{"compound": "orthorhombic TaWGeSi3", "space_group": "Amm2, #38", "method": "SevenNet-l3i5 (machine-learned potential)", "formation energy per atom [eV atom⁻¹]": -0.24}
{"compound": "rhombohedral HfTaC2", "space_group": "R-3m, #166", "system": "(11-20)-oriented surface, 6.3 Å thick film", "method": "DFT (PBE)", "remark": "doubtful", "density of states within about 0.2 eV of the Fermi energy [states/eV per atom]": 0.424}
{"compound": "monoclinic Hf2SiGeTe8", "space_group": "Cm, #8", "method": "PBE+D3(BJ)", "formation energy referenced to the Cmc21 phases of HfGeTe4 and HfSiTe4 [meV/atom]": 0.791}
{"compound": "monoclinic Li8Au4Ga2AsP", "space_group": "Pm, #6", "method": "r2SCAN meta-GGA", "density of states within about 0.4 eV of the Fermi energy [states/eV per atom]": 0.213}
{"compound": "orthorhombic Mn2CoAuAl4", "space_group": "Pmmm, #47", "method": "DFT (PBE)", "density of states within about 0.4 eV of the Fermi energy [states/eV per atom]": 0.537, "spin polarization near EF [%]": -26.00, "highest spin moment of any atom [μB]": 2.343}
{"compound": "tetragonal NbO2", "space_group": "I41/a, #88", "system": "neutral vacancy on the O sublattice (V_O) (site 2 of 2), 24-atom supercell, Nb-rich conditions", "method": "SevenNet-0 (machine-learned potential)", "formation energy E_f [eV]": 1.53}
{"compound": "tetragonal In2BP2As", "space_group": "I-4m2, #119", "system": "(100)-oriented surface, 7.6 Å thick film", "method": "DFT (PBE)", "density of states within about 0.2 eV of the Fermi energy [states/eV per atom]": 0.190}
{"compound": "monoclinic WMoSi4", "space_group": "C2/m, #12", "system": "(100)-oriented surface, 12.2 Å thick film", "method": "r2SCAN meta-GGA", "remark": "doubtful: it includes the strain energy of another functional's geometry", "E_surf [J m⁻²]": 2.50}
{"compound": "Sn3SiS8", "system": "sheet", "method": "rev-vdW-DF2", "VBM depth below vacuum [eV]": 6.96}
{"compound": "rhombohedral InSbSTe2", "space_group": "R3m, #160", "system": "ultrathin sheet, 1-layer", "method": "PBE+D3", "remark": "doubtful", "conduction band minimum below the vacuum level [eV]": 4.83}
{"compound": "rock-salt PbSe", "space_group": "Fm-3m", "system": "I substituting for Se, 25% I", "method": "PW91", "computed maximum gap around the Fermi energy [eV]": 0.515, "computed gap between the highest occupied and lowest unoccupied levels [eV]": 0.000, "observed": "undoped PbSe (cubic, Fm-3m): band gap 0.27 eV (300 K)"}
{"compound": "orthorhombic GaAl5As6", "space_group": "Pmm2, #25", "system": "Sn-for-As substitution (Sn_As) (site 2 of 4), 1/12 substitution", "method": "MS2", "remark": "doubtful: it includes the strain energy of another functional's geometry", "ΔE_sub [eV]": 2.19}
{"compound": "monoclinic AlInGa2SbAs3", "space_group": "Pm, #6", "method": "r2SCAN meta-GGA", "formation energy per atom [eV atom⁻¹]": -0.39}
{"compound": "monoclinic Ni3Sn2Sb2", "space_group": "C2/m, #12", "system": "(001)-oriented surface, 10.2 Å thick film", "method": "DFT (PBEsol)", "vacuum work function [eV]": 4.46}
{"compound": "tiemannite (HgSe)", "system": "(110)-oriented surface, 13.1 Å thick film", "method": "WC", "remark": "doubtful: it includes the strain energy of another functional's geometry", "E_surf [J m⁻²]": 0.25}
{"compound": "rock-salt LiCl", "system": "(001)-oriented surface, 10.1 Å thick film", "method": "revTPSS", "remark": "doubtful: it includes the strain energy of another functional's geometry", "E_surf [J m⁻²]": 0.14}
{"compound": "monoclinic In8TeSSe6", "space_group": "Cm, #8", "method": "DFT-LDA", "computed gap between the highest occupied and lowest unoccupied levels [eV]": 0.088}
{"compound": "trigonal Zn4S3Se", "space_group": "P3m1, #156", "system": "(11-20)-oriented surface, 7.6 Å thick film", "method": "HSE06@PBE", "computed Eg^dir [eV]": 3.740}
{"compound": "Nb2Cr2CN", "space_group": "P4mm", "method": "PET-OMat-S (machine-learned potential)", "bulk modulus K [GPa]": 252}
{"compound": "cadmoselite (CdSe)", "system": "(11-20)-oriented surface, 4.3 Å thick film", "method": "r2SCAN meta-GGA", "VBM depth below vacuum [eV]": 6.17, "observed": "CdSe (wurtzite, P63mc): ionisation energy 6.5 eV"}
{"compound": "fluorite-type Al2Cu", "system": "neutral vacancy on the Cu sublattice (V_Cu), periodic cell with 48 atoms", "method": "r2SCAN meta-GGA", "mean outward displacement of first-shell atoms from the defect site [Å]": -0.029, "largest displacement magnitude among host-lattice atoms [Å]": 0.030}
{"compound": "monoclinic AgAuAs2O6", "space_group": "C2/c, #15", "method": "HSE06@PBE", "computed energy gap [eV]": 3.24}
{"compound": "trigonal Nb2C", "space_group": "P-3m1, #164", "system": "(10-10)-oriented surface, 10.8 Å thick film", "method": "DFT (PBEsol)", "vacuum work function [eV]": 3.29}
{"compound": "Bi2Sb2Se2STe3", "system": "ultrathin sheet", "method": "DFT (PBE)", "remark": "doubtful", "conduction band minimum below the vacuum level [eV]": 4.66}